Calculated properties

[harmonic transition-state theory on optB88-vdW//rev-vdW-DF2] reaction RhCp(CO)2* → RhCp(CO)* + CO* on Rh(211) precovered with 1.7 (Cp) per nm², 1.78 nm² of surface per periodic cell (remark: the same calculation in rev-vdW-DF2 missed its lab check on clean surfaces' barriers; the layer rearranges into a higher form than its reference, and a lower one may exist; the search may have missed a lower arrangement of the layer; may be too fast, as any rise to the separated fragments isn't counted): log10 γ (reaction probability per gas-phase collision with the surface, no blocking by the layer, 300 °C) = 0.0
[harmonic transition-state theory on RPBE//rev-vdW-DF2] surface reaction CH3OH_ads → CH3O_ads + H_ads on Mo(110) with 12.5 × 10¹⁴ cm⁻² of preadsorbed CO, 1.12 nm² of surface per periodic cell (remark: any barrier to entering the layer is left out): log10 γ (reaction probability per gas-phase collision with the surface, no blocking by the layer, 300 °C) = -19.2
[harmonic transition-state theory on optB88-vdW//rev-vdW-DF2] the reaction CH3OH* → CH3O* + H* on Ir(111) precovered with 9.7 O per nm², 1.03 nm² cell (remark: the same calculation in rev-vdW-DF2 missed its lab check on clean surfaces' barriers; the barrier may be too high, as the path starts above the reactants' lowest state; the layer rearranges into a higher form than its reference, and a lower one may exist; the search may have missed a lower arrangement of the layer): log10 γ (reaction probability per gas-phase collision with the surface, no blocking by the layer, 300 °C) = -10.1
[harmonic transition-state theory on r2SCAN+rVV10//rev-vdW-DF2] reaction chd* → cyclo[CH2CHCHCHCHCH]* + H* on Ru(0001) precovered with 1.9 (MeCp) per nm², 1.59 nm² cell, chd: 1,3-cyclohexadiene (remark: the same calculation in rev-vdW-DF2 missed its lab check on clean surfaces' barriers; any barrier to entering the layer is left out; may be too fast, as any rise to the separated fragments isn't counted): log10 γ (reaction probability per gas-phase collision with the surface, no blocking by the layer, 300 °C) = 0.0